## KFeFCl2 (P4/mmm)
PBE0 results
calculated energy gap between occupied and unoccupied states: 4.919 eV
maximum site-projected spin moment: 3.507 μB

## AgAl<sub>3</sub>NiPt (P3m1)
r²SCAN results
volume per atom: 14.6 Å^3/atom

## V3B4 (Immm), (010) surface, 7.5 Å film
r²SCAN results
mean NN distance: 1.930 angstrom
film thickness measured between the outermost atomic centers: 6.177 angstrom
minimum distance between any two atoms: 1.713 angstrom

## half-Heusler GePdZr (F-43m)
r²SCAN results
harmonic mean of the directional hole effective masses: 0.469 m_e

## MgZr3N4 (I4/mmm), (100) surface, 6.8 Å film
r²SCAN results
remark: doubtful
WF: 2.11 eV

## Mg<sub>6</sub>SeTe<sub>5</sub> (C2/m)
HSE12 results
bulk modulus B: 53 GPa

## La<sub>2</sub>LiO<sub>6</sub>Ru (C2/m), point defect Re<sub>Ru</sub>, 1 in 4
HSE06 results
remark: not the ground state; doubtful: the k-mesh, or the interpolation on it, may be too coarse
calculated energy gap between occupied and unoccupied states: 0.123 eV

## CuPdSn (I4/mmm), neutral point defect Sn<sub>Pd</sub>, 30-atom cell, from the pure elements
SevenNet-0 (machine-learned potential) results
formation enthalpy: 1.21 eV

## (110)-oriented FeN<sub>4</sub> surface (P-1), 3.6 Å film
HSEsol results
IP: 5.22 eV

## B4PN3 (Imm2)
rev-vdW-DF2 results
harmonic mean of the directional hole effective masses: 0.771 m_e
highest Gamma-point phonon wavenumber of the calculated cell: 1271 cm-1

## PbClBr (Pnma), (110) surface, 5.9 Å film
PET-OMAD-S (machine-learned potential) results
γ<sub>surf</sub>: 0.15 J/m²

## La<sub>4</sub>O (R-3m), point defect S<sub>O</sub>, 1 in 7
PBEsol results
energy of substitution: 2.01 eV

## MoTa<sub>8</sub>V<sub>3</sub> (I4mm)
PBEsol results
isotropic aggregate V<sub>P</sub>: 4.510 km/s
S-wave velocity of the polycrystalline material: 2.101 km/s
Debye temperature Θ<sub>D</sub> from the average sound velocity: 277.6 K

## Sn3Ge2S5Se5 (Cm), sheet, 1 layer
HISS results
calculated band-gap energy: 1.41 eV

## (001)-oriented BeP<sub>2</sub> surface (P2<sub>1</sub>/c), 3.4 Å film
HLE17 results
calculated smallest direct gap: 0.942 eV

## (100)-oriented NiO<sub>3</sub>Y surface (Pnma), 8.2 Å film
PBEsol+DMFT results
largest lasting magnetic moment of any d shell in the paramagnetic regime: 0.941 μB
max. instantaneous d moment: 1.373 μB

## S<sub>2</sub>V (P6<sub>3</sub>mc)
rev-vdW-DF2 results
density of electronic states g(E) within roughly 0.4 eV on either side of the Fermi level: 0.610 states/eV per atom

## Ba3SrNb2O9 (P-3m1), C substituting for O (6-fold site), 1 in 18
PBEsol+SOC results
total magnetic moment per cell: 2.001 μB
maximum site-projected spin moment: 0.706 μB
maximum on-site orbital magnetic moment (absolute value): 0.007 μB

## PbSiZn (F-43m)
PET-MAD-S 1.6 (machine-learned potential) results
Zn<sub>2</sub>Si–Pb<sub>2</sub>Si mixing energy (Fm-3m endmembers as reference): 195.8 meV/atom

## (001)-oriented AlPd<sub>2</sub> surface (Pnma), 3.9 Å film
r²SCAN results
remark: doubtful
density of electronic states g(E) within roughly 0.2 eV on either side of the Fermi level: 0.432 states/eV per atom

## (11-20)-oriented N<sub>4</sub>Nb<sub>3</sub>V surface (P3m1), 4.7 Å film
HSE12+SOC results
remark: doubtful
calculated band-gap energy: 0.63 eV

## Co2NiCu5 (Pmm2), neutral Cu-on-Co antisite (site 2 of 2), 32-atom cell
LDA results
density of electronic states g(E) within roughly 0.4 eV on either side of the Fermi level: 0.806 states/eV per atom
spin polarisation in the vicinity of the Fermi level: -40.09 %
total magnetic moment per cell: 10.95 μB
maximum site-projected spin moment: 1.515 μB

## Ni<sub>6</sub>ScSi<sub>6</sub> (P6/mmm)
HSE06 results
C<sub>33</sub>: 462.7 GPa
C<sub>44</sub>: 95.70 GPa
Poisson's ratio (Voigt–Reuss–Hill average): 0.293

## (010)-oriented CoS<sub>4</sub>Ti<sub>2</sub> surface (C2/m), 6.6 Å film
r²SCAN results
γ<sub>surf</sub>: 0.88 J/m²